r2SCAN+rVV10 run on H₆Si₂C₂O₃ (C2) finished: interlayer sliding barrier = 3.20 meV/Å^2, interlayer sliding barrier (at the harder gap if there are two) = 3.20 meV/Å^2